crystal; symmetry; system; functional; result
Rh₂Co₅; R3̄m, rhombohedral; (112̄0)-oriented surface, 5.1 Å thick film; PBEsol; "mean distance to the nearest neighbour 2.378 Å; distance between the film's outermost nuclei 3.923 Å; shortest distance between two atoms 2.307 Å"
RbBaBr₃; Pmmn, orthorhombic; (100)-oriented surface, 4.9 Å thick film; HSE06; "mean distance to the nearest neighbour 3.138 Å; distance between the film's outermost nuclei 3.555 Å; shortest distance between two atoms 3.091 Å"
Ba₂Ag₂CoO₂Se₂; I4/mmm, tetragonal; (100)-oriented surface, 8.1 Å thick film; PBEsol; "mean distance to the nearest neighbour 2.354 Å; distance between the film's outermost nuclei 6.773 Å; shortest distance between two atoms 1.809 Å"
MgRuIn₂; Cmcm, orthorhombic; (010)-oriented surface, 10.5 Å thick film; r²SCAN; "mean distance to the nearest neighbour 2.684 Å; distance between the film's outermost nuclei 8.975 Å; shortest distance between two atoms 2.588 Å"
Zr₂PtGe; -; film, in (010) orientation,, approximately 8 Å thick, indexed in the ordered unit cell, with Au on the outermost Pt sites; PBEsol; "mean distance to the nearest neighbour 2.656 Å; height between the outermost atoms 6.143 Å; distance from a replaced site to the nearest atom of the rest of the film 2.770 Å"
K₂TlCl₃; Immm, orthorhombic; (001)-oriented surface, 13.3 Å thick film; HSE06; "mean distance to the nearest neighbour 3.102 Å; distance between the film's outermost nuclei 11.34 Å; shortest distance between two atoms 3.044 Å"
Mn₄Co₃Ni; I4/mmm, tetragonal; (100)-oriented surface, 6.0 Å thick film; r²SCAN; "mean distance to the nearest neighbour 2.460 Å; distance between the film's outermost nuclei 4.148 Å; shortest distance between two atoms 2.448 Å"
Pd3AuSn6; R-3m; (11-20) surface, 6.6 Å film; r²SCAN; "mean distance to the nearest neighbour 2.704 Å; distance between the film's outermost nuclei 4.834 Å; shortest distance between two atoms 2.624 Å"
Hf₂MnRh; Fm3̄m, cubic; (110)-oriented surface, 6.7 Å thick film; PBEsol; "mean distance to the nearest neighbour 2.700 Å; distance between the film's outermost nuclei 4.548 Å; shortest distance between two atoms 2.627 Å"
InGaSe2; Imm2; sheet, 1 layer; HSE06+D3; "mean distance to the nearest neighbour 2.513 Å; height between the outermost atoms 5.256 Å; lattice constant a 3.889 Å; lattice constant b 6.769 Å"
ordered Hf₀.₅Ti₀.₅Si₂; F222, orthorhombic; (110)-oriented surface, 8.4 Å thick film; PBEsol; "mean distance to the nearest neighbour 2.534 Å; distance between the film's outermost nuclei 7.546 Å; shortest distance between two atoms 2.468 Å"
GaAl3BAs5; Imm2; (100) surface, 7.7 Å film; HSE06; "mean distance to the nearest neighbour 2.328 Å; distance between the film's outermost nuclei 6.936 Å; shortest distance between two atoms 2.039 Å"